Calculated properties

- monoclinic V₃LaO₉ in P2₁/m, monoclinic: HSE06+D3 calculated band gap 4.35 eV
- orthorhombic Ga₂Na₂GeS₆ in Fdd2, orthorhombic, (111) facet: r²SCAN+rVV10 surface energy 0.51 J/m2
- TaBe in Cmcm: G₀W₀@r²SCAN lifetime of electrons at 2 eV by G0W0 5.9 fs, inelastic mean free path of electrons at 2 eV by G0W0 3.8 nm, inelastic mean free path of electrons at 5 eV by G0W0 0.8 nm, lifetime of holes at 2 eV by G0W0 2.3 fs, inelastic mean free path of holes at 2 eV by G0W0 0.9 nm
- wurtz-stannite HgAg₂GeS₄, (010) facet: r2SCAN ionization potential 5.61 eV
- tetragonal MnSrCl₄ in I4₁/a, tetragonal: r²SCAN+U+rVV10 magnetic moment 0.00 μB/atom
- monoclinic RuLaCa₂O₆ in Pc, monoclinic: HSE06 (remark: without scattering by spins) lattice thermal conductivity along a at 300 K by the Boltzmann equation in HSE06 2.09 W/(m K), lattice thermal conductivity along b at 300 K by the Boltzmann equation in HSE06 2.14 W/(m K), lattice thermal conductivity along c at 300 K by the Boltzmann equation in HSE06 2.01 W/(m K), mean lattice thermal conductivity with one isotope of each element at 300 K by the Boltzmann equation in HSE06 2.09 W/(m K), lattice thermal conductivity in its best direction at 300 K by the Boltzmann equation in HSE06 2.14 W/(m K)
- tetragonal CdBeSi₂P₄ in I4̄, tetragonal: phonons at Γ and the response to a field (r²SCAN) static permittivity, as AMSET was given it 11.2, polar phonon's effective energy 55 meV
- hexagonal Ni₁₂Y₂P₇ in P6̄, hexagonal: r²SCAN+rVV10 formation energy -0.82 eV/atom